Computed values

Compound	Symmetry	Theory	Electron effective mass [m_e]
GaAl₂N₂Sb	#4	LAK	0.29